* monoclinic O$_2$Zr (space group P2$_1$/c), V$_{O}$-Al$_{Zr}$, charge +2, spin 1/2, on the O site with 3 Zr at a mean 2.09 Å, about C1 symmetry, nucleus: O with 1 Al at 1.85 Å and 2 Zr at 2.09 to 2.20 Å, 2.38 Å from the atom with the most spin: DD-PBE0 on HSE06 geometries isotropic hyperfine parameter a for ¹⁷O -33.4 MHz, A$_{dip}$(¹⁷O) (A∥ = A$_{iso}$ + 2A_dip) -21.0 MHz, C$_Q$(¹⁷O) -2.60 MHz, net unpaired spin inside the atomic Voronoi polyhedron 0.125 electrons
* monoclinic HfO$_2$ (space group P2$_1$/c), Ca$_{Hf}$-C$_{O}$, charge -1, spin 1/2, on the O site with 3 Hf at a mean 2.08 Å, about C1 symmetry, nucleus: O with 3 Hf at 2.05 to 2.09 Å, 2.76 Å from the atom with the most spin: r²SCAN on HSE06 geometries (remark: in a test radical the isotropic part was over 25% off the all-electron value) isotropic hyperfine parameter a for ¹⁷O -13.9 MHz, A$_{dip}$(¹⁷O) (A∥ = A$_{iso}$ + 2A_dip) -4.93 MHz
* alpha-quartz O$_2$Si (space group P3$_2$21), Cu$_{i}$-Sn$_{Si}$, charge +2, spin 1/2, about C1 symmetry, nucleus: O with 2 Si at 1.65 to 1.67 Å and 1 Cu at 2.22 Å, 2.22 Å from the atom with the most spin: HSE isotropic hyperfine parameter a for ¹⁷O -20.9 MHz, A$_{dip}$(¹⁷O) (A∥ = A$_{iso}$ + 2A_dip) -6.59 MHz, net unpaired spin inside the atomic Voronoi polyhedron 0.032 electrons, net s-electron spin within the atom's projector augmented-wave sphere 0.003 electrons, PAW-sphere p spin population of the atom 0.029 electrons
* anatase (O$_2$Ti), H$_{i}$-Mg$_{Ti}$, charge 0, spin 1/2, about Cs symmetry, nucleus: O with 2 Ti at 2.06 Å and 1 Mg at 2.18 Å, with the most spin: r²SCAN on HSE06 geometries (remark: this charge is never the stable one; in a test radical the isotropic part was over 25% off the all-electron value) isotropic hyperfine parameter a for ¹⁷O -98.5 MHz, A$_{dip}$(¹⁷O) (A∥ = A$_{iso}$ + 2A_dip) -124 MHz
* θ-Al$_2$O$_3$ (space group C2/m), V$_{Al}$-N$_{O}$, charge -2, spin 1, on the Al site with 4 O at a mean 1.77 Å and the O site with 3 Al at a mean 1.83 Å, about Cs symmetry, nucleus: O with 4 Al at 1.80 to 2.03 Å, 2.68 Å from the atom with the most spin, mean of 2 alike: HSE isotropic hyperfine parameter a for ¹⁷O -4.18 MHz, A$_{dip}$(¹⁷O) (A∥ = A$_{iso}$ + 2A_dip) -2.24 MHz, C$_Q$(¹⁷O) -1.00 MHz, nuclear quadrupole coupling asymmetry η 0.39, net unpaired spin inside the atomic Voronoi polyhedron 0.023 electrons, net s-electron spin within the atom's projector augmented-wave sphere 0.001 electrons